First-principles data

Calculations on Va_Mo^× (site 2 of 3) in Mo3NbSe6Te2 (P3m1) (36-site supercell) with rVV10 yield an average DOS within approximately ±0.4 eV of the Fermi level of 0.489 states/eV per atom.
With PBEsol, we obtain for Mo (Im-3m) an average DOS within approximately ±0.4 eV of the Fermi level of 0.677 states/eV per atom.
Calculations on a neutral N interstitial in Ni6In2C (P4/mmm) (36-atom cell) with HSE06 (remark: doubtful: the cell's symmetry or starting geometry may have kept it from a lower structure) yield an average DOS within approximately ±0.4 eV of the Fermi level of 0.379 states/eV per atom.
With SG4, we obtain for Li substituting for Zn in LaZnSi (P63/mmc) (1 in 12) an average DOS within approximately ±0.4 eV of the Fermi level of 0.622 states/eV per atom.
With HSE12, we obtain for δ-Al3Ni2 an average DOS within approximately ±0.4 eV of the Fermi level of 0.181 states/eV per atom.
With PBEsol, we obtain for IrPd3 (I4/mmm) an average DOS within approximately ±0.4 eV of the Fermi level of 1.442 states/eV per atom.
With HSE06, we obtain for Nb2O6Ta (P42/mnm) an average DOS within approximately ±0.4 eV of the Fermi level of 0.220 states/eV per atom.
With HSE06, we obtain for a neutral C interstitial in Ti2In (P63/mmc) (36-atom cell) an average DOS within approximately ±0.4 eV of the Fermi level of 0.694 states/eV per atom.
With HSE06, we obtain for P_Ge (site 7 of 7) in C2Ge7Si5 (R3m) (14.3% P doping) an average DOS within approximately ±0.4 eV of the Fermi level of 0.099 states/eV per atom.
With PBEsol, we obtain for Va_C^× (site 2 of 2) in CHfW (P31m) (27-site supercell) an average DOS within approximately ±0.4 eV of the Fermi level of 0.551 states/eV per atom.
With PBEsol, we obtain for GeTiV (Pnma) an average DOS within approximately ±0.4 eV of the Fermi level of 0.665 states/eV per atom.
With r2SCAN, we obtain for Sc_Cu^× in CuFe2Sc5 (Fmmm) (32-site supercell) an average DOS within approximately ±0.4 eV of the Fermi level of 1.004 states/eV per atom, a spin polarization near E_F of -21.05 %, a cell spin magnetic moment of 9.353 μ_B and a largest atomic spin magnetic moment of 2.368 μ_B.
Calculations on Fe_Mn in MnMo2Ti (F-43m) (1 of 8 replaced) with HSE06 yield an average DOS within approximately ±0.4 eV of the Fermi level of 0.638 states/eV per atom.
With r²SCAN+D3(BJ), we obtain for N_C in C2MgZr3 (P63/mmc) (1 of 12 replaced) an average DOS within approximately ±0.4 eV of the Fermi level of 0.507 states/eV per atom.
With r2SCAN, we obtain for Al substituting for Ga in Ca3Pt4Ga4 (I-42m) (1 in 12) an average DOS within approximately ±0.4 eV of the Fermi level of 0.305 states/eV per atom.
With vdW-DF2, we obtain for Co_Mo^× (site 1 of 2) in CoMoRhRu (Pm) (32-site supercell) an average DOS within approximately ±0.4 eV of the Fermi level of 0.945 states/eV per atom, a spin polarization near E_F of -0.08 %, a cell spin magnetic moment of 5.626 μ_B and a largest atomic spin magnetic moment of 1.502 μ_B.
Calculations on Ge_As in AsCuPd5 (P4/mmm) (1 of 4 replaced) with r²SCAN+D3(BJ)-ATM yield an average DOS within approximately ±0.4 eV of the Fermi level of 0.568 states/eV per atom.
With WC, we obtain for Au_Cu (site 1 of 3) in Ca3Cu4 (R-3) (1 of 16 replaced) an average DOS within approximately ±0.4 eV of the Fermi level of 0.455 states/eV per atom.
With HSE06, we obtain for Al2InPd8 (P-1) an average DOS within approximately ±0.4 eV of the Fermi level of 0.279 states/eV per atom.
With LDA, we obtain for CoMn (Pm-3m) an average DOS within approximately ±0.4 eV of the Fermi level of 1.031 states/eV per atom, a spin polarization near E_F of 63.54 % and a largest atomic spin magnetic moment of 2.625 μ_B.
With HISS, we obtain for CuO4Y2 (Cmce) an average DOS within approximately ±0.4 eV of the Fermi level of 0.101 states/eV per atom.
Calculations on gamma′-Co3Ta with r2SCAN yield an average DOS within approximately ±0.4 eV of the Fermi level of 0.824 states/eV per atom.
Calculations on Ti_Zr in CuHf4Zr (P4/mmm) (1 of 4 replaced) with PBEsol yield an average DOS within approximately ±0.4 eV of the Fermi level of 1.058 states/eV per atom.
Calculations on Al_B (4-fold site) in B3V (C2/m) (1 of 18 replaced) with LDA yield an average DOS within approximately ±0.4 eV of the Fermi level of 0.221 states/eV per atom.